Calculated properties

crystal  space group  case  functional  remark  result
4H-SiC  P63mc  Cl on C's site next to vanadium (V, which isn't a vacancy) on Si's site, in its lowest form at each charge  hybrid DFT (HSE06)  the spin is unsure; not checked against measurements  thermodynamic transition level ε(+2/+1) relative to the valence band maximum at a hydrostatic volumetric strain of -1.5% 2.210 eV; thermodynamic transition level ε(+2/+1) relative to the valence band maximum at a hydrostatic volumetric strain of +1.5% 2.149 eV; ε(+2/+1) − E_VBM at -2% biaxial (001) strain 2.148 eV; ε(+2/+1) − E_VBM at +2% biaxial (001) strain 2.008 eV; ε(+2/+1) − E_VBM for the lowest-energy orientation under [100] uniaxial stress at -1% strain 2.113 eV; ε(+2/+1) − E_VBM for the lowest-energy orientation under [100] uniaxial stress at +1% strain 2.122 eV
α-quartz SiO2  P3221  vacancy of Si next to interstitial H, in its lowest form at each charge  hybrid DFT (HSE06)  the supercell may bias an open shell's anisotropy; depends on the cell's size; not checked against measurements  thermodynamic transition level ε(+1/0) relative to the valence band maximum at a hydrostatic volumetric strain of -1.5% 2.438 eV; thermodynamic transition level ε(+1/0) relative to the valence band maximum at a hydrostatic volumetric strain of +1.5% 2.353 eV; ε(+1/0) − E_VBM at -2% biaxial (001) strain 2.437 eV; ε(+1/0) − E_VBM for the lowest-energy orientation under [100] uniaxial stress at -1% strain 2.400 eV; ε(+1/0) − E_VBM for the lowest-energy orientation under [100] uniaxial stress at +1% strain 2.358 eV